First-principles data

At the r2SCAN+rVV10 level, the reaction O-H* + Hf(NMe2)4 → O-Hf(NMe2)3* + HNMe2 (Hf(NMe2)4 = tetrakis(dimethylamido)hafnium) at a full inhibitor layer of 3-hexyne (bound by hexyne + H* → C6H11*; 2.8 per nm²), less one molecule per cell, on Cu2O(100) slab with 5.6 bridge-bonded OH per nm² (native Cu oxide model) (simulation cell cross-section 1.43 nm²) (remark: not checked against measurements) shows a transition-state energy (relative to the separated reactants) of -0.32 eV, an activation barrier (from the adsorbed state) of 0.52 eV, a reaction energy (from the separated reactants to the adsorbed products) of -1.34 eV and a reaction energy (from the separated reactants to the separated products) of -0.93 eV.
At the r2SCAN+rVV10 level, the reaction MoCl5 → MoCl5* (between the inhibitors) at a full inhibitor layer of butanethiol (bound by BuSH → C4H9S* + ½ H2; 5.7 per nm²), less one molecule per cell, on clean Ru(0001) surface (simulation cell cross-section 1.57 nm²) (remark: not checked against measurements; the inhibitors move aside, over an unknown barrier; the top may be a constrained point on the way into the layer) shows a transition-state energy (relative to the separated reactants) of -1.76 eV.
At the ωB97M-V//r2SCAN+rVV10 level, the reaction O-H* + HfCl4 → O-HfCl3* + HCl at a full inhibitor layer of pyridine (bound by pyridine + H* → C5H6N*; 1.4 per nm²) on a-TiO2 with a surface OH coverage of 4.1 per nm² (simulation cell cross-section 1.46 nm²) (remark: not checked against measurements; from a constrained structure, not a true saddle; includes a rearrangement of the surface; one patch of a glass that a learned potential made; the reference layer relaxed to a lower form) shows a transition-state energy (relative to the separated reactants) of -1.26 eV, an activation barrier (from the adsorbed state) of 0.58 eV and a shift of the transition-state energy by the inhibitor (inhibited less uninhibited surface, each at its best site) of 0.17 eV.
According to rev-vdW-DF2//r2SCAN+rVV10, the reaction O-[C4H12NSi]* + HfCl4 → O-HfCl3* + [C4H12NSi]Cl at a full inhibitor layer of bis(dimethylamino)dimethylsilane (bound by SiMe2(NMe2)2 + H* → SiC4H12N* + C2H7N; 1.7 per nm²) on a-HfO2 with a surface OH coverage of 6.7 per nm² (simulation cell cross-section 1.19 nm²) (remark: not checked against measurements; an unconfirmed saddle; one patch of a glass that a learned potential made) has a transition-state energy (relative to the separated reactants) of 1.01 eV and an activation barrier (from the adsorbed state) of 2.80 eV.
At the rev-vdW-DF2//r2SCAN+rVV10 level, the reaction Mo(NtBu)2(NMe2)2 → Mo(NtBu)(NMe2)2* + NtBu* (Mo(NtBu)2(NMe2)2 = bis(tert-butylimido)bis(dimethylamido)molybdenum) at a full inhibitor layer of butylphosphonic acid (bound by BuPO3H2 → PC4H10O3* + ½ H2; 5.9 per nm²) on clean Mo(110) surface (simulation cell cross-section 1.54 nm²) (remark: not checked against measurements; a structure isn't fully relaxed; a surface atom is drawn up, over an unknown barrier; from a constrained structure, not a true saddle; its electronic state is in doubt) shows a transition-state energy (relative to the separated reactants) of 7.28 eV, an activation barrier (from the adsorbed state) of 7.80 eV and a shift of the transition-state energy by the inhibitor (inhibited less uninhibited surface, each at its best site) of 11.48 eV.
At the ωB97M-V//r2SCAN+rVV10 level, the reaction RuCpEt(CO)2 → RuC9H10O2* (in which the surface's Si-N bond parts; RuCpEt(CO)2 = dicarbonyl(cyclopentadienyl)(ethyl)ruthenium) at a full inhibitor layer of acetylacetone (enol) (bound by Hacac + NH2* → C5H7O2* + NH3; 3.4 per nm²), less one molecule per cell, on a-Si3N4 with 4.3 NH2/nm² and 4.3 NH/nm² (simulation cell cross-section 1.16 nm²) (remark: not checked against measurements; its edge-sharing tetrahedra may be unusually reactive; one patch of a glass that a learned potential made; the slab has a lower form) shows a transition-state energy (relative to the separated reactants) of 1.32 eV, an activation barrier (from the adsorbed state) of 2.25 eV, a shift of the transition-state energy by the inhibitor (inhibited less uninhibited surface, each at its best site) of 0.88 eV and a reaction energy (from the separated reactants to the adsorbed products) of 0.64 eV.
At the r2SCAN on r2SCAN+rVV10 geometries level, the reaction Si-H + NH3 → Si-NH2 + H2 of one molecule with one Si-H bond in amorphous SiCN:H with a hydrogen content of 21 at.% (simulation cell Si46N32C26H28) (one typical bond, r(Si–H) = 1.47 Å, CN(attacked Si) = 1 H + 2 N + 1 C, CN(leaving H) = 1 Si) (remark: barely checked against measurements; the glass is a bond-switching model; other bonds change too; this glass's gap and easiest reactions may be those of defects; probably about 0.2 eV too low, to judge by coupled cluster on molecules; the highest of 2 saddles) shows a transition-state energy (relative to the free gas and the empty glass) of 2.40 eV and an activation barrier (from the molecule's lowest state beside the bond) of 1.78 eV.
According to r2SCAN+rVV10, the reaction O-[C3H9Si]* + ZrCl4 → O-ZrCl3* + [C3H9Si]Cl at a full inhibitor layer of (dimethylamino)trimethylsilane (bound by SiMe3(NMe2) + H* → SiC3H9* + C2H7N; 2.8 per nm²) on amorphous SiO2 with 4.1 OH per nm² (1.45 nm² cell) (remark: not checked against measurements; one patch of a glass that a learned potential made; the slab has a lower form) has a transition-state energy (relative to the separated reactants) of 1.17 eV, an activation barrier (from the adsorbed state) of 1.73 eV, a reaction energy (from the separated reactants to the adsorbed products) of -0.42 eV and a reaction energy (from the separated reactants to the separated products) of -0.06 eV.